PBEsol run on Ga3InP2As2 [P-4m2], point defect N_P, 1 in 8 finished: substitution energy = 1.17 eV
PET-OMat-S+D3(BJ) (machine-learned potential) run on GdS2 [P21/c], (001) face, 7.8 Å film finished: surface energy = 1.00 J/m²
r2SCAN run on Zr6FeGa2 [P-62m], neutral N interstitial, 27-atom cell finished: largest shift of a host atom = 0.586 Å
HSE06 run on Sn2HfS2Se4, nanosheet finished: calculated widest gap near the Fermi level = 1.153 eV, calculated gap between filled and empty levels = 1.153 eV
HSE06 run on Pd4Sr2GeAs3 [P-4m2], point defect Va_Pd^0 (site 1 of 3), 30-atom cell finished: density of states within about 0.4 eV of the Fermi level = 0.422 states/eV per atom
r2SCAN run on CuBC4N4 [P-43m], F substituting for N, 1 in 16 (remark: doubtful: it includes the strain energy of another functional's geometry) finished: substitution energy = 1.27 eV
r2SCAN run on monoclinic Ga2S3 [Cc], Na substituting for Ga (site 2 of 2), 1 in 12 finished: lattice constant a = 11.47 Å, lattice constant b = 6.580 Å, lattice constant c = 7.051 Å, mean distance from the doped site to its 4 nearest neighbours = 2.663 Å, change in volume per atom = 3.417 %
HSEsol run on Al2InAs2Sb [P3m1], point defect Va_Sb^0 (next to 4 In), 48-atom cell (remark: doubtful) finished: net spin moment of the cell = 0.000 μB, largest spin moment on one atom = 0.001 μB